{"compound": "InS3Sb", "system": "two-dimensional crystal", "method": "LDA (VWN)", "calculated energy gap [eV]": 1.35}
{"compound": "BiNaSe2", "space_group": "R-3m, rhombohedral", "method": "HSE06@PBE", "calculated energy gap [eV]": 1.64}
{"compound": "Sn3Te8W", "space_group": "P-6m2, hexagonal", "system": "on the lattice of WMo3Te8", "method": "optB86b-vdW", "calculated energy gap [eV]": 0.00}
{"compound": "ordered Cd0.2Hg0.8Te", "space_group": "I-4m2, tetragonal", "method": "rev-vdW-DF2", "calculated energy gap [eV]": 0.00, "experimental value": "Cd0.2Hg0.8Te (alloy, F-43m): band gap = 0.16 eV (298 K, optical absorption)"}
{"compound": "RuS4W", "space_group": "P21/c, monoclinic", "system": "at 5 GPa", "method": "DFT-PBEsol", "calculated energy gap [eV]": 0.00}
{"compound": "Co3InPbS2", "space_group": "R-3m", "system": "-4.5% biaxial strain in the (0001) plane", "method": "DFT-PBE", "remark": "doubtful: the gap is so narrow that the bands may be crossed or inverted", "calculated energy gap [eV]": 0.12}
{"compound": "Mo2NbS3Se3", "space_group": "P3m1, trigonal", "system": "+2.25% biaxial strain in the (0001) plane, other dimensions held", "method": "DFT (LDA)", "calculated energy gap [eV]": 0.00}
{"compound": "CuPt-ordered Ga0.5Al0.5As", "space_group": "R3m, rhombohedral", "system": "+2% biaxial strain in the (0001) plane, other dimensions held", "method": "PBE+D3(BJ)", "calculated energy gap [eV]": 0.47}
{"compound": "GeOV2", "space_group": "Cmmm, orthorhombic", "system": "at 4 GPa", "method": "DFT (LDA)", "calculated energy gap [eV]": 0.00}
{"compound": "AuPt", "space_group": "R-3m, rhombohedral", "method": "PBE+rVV10L", "calculated energy gap [eV]": 0.00, "experimental value": "Au0.5Pt0.5 (alloy): band gap = 0 eV (metallic, no gap)"}
{"compound": "C2HfTa", "space_group": "R-3m, rhombohedral", "system": "on the lattice of TaNbC2", "method": "TPSS", "calculated energy gap [eV]": 0.00}
{"compound": "O3PdSr2", "space_group": "Immm, orthorhombic", "system": "+2.4% biaxial strain in the (001) plane", "method": "revPBE", "calculated energy gap [eV]": 0.15}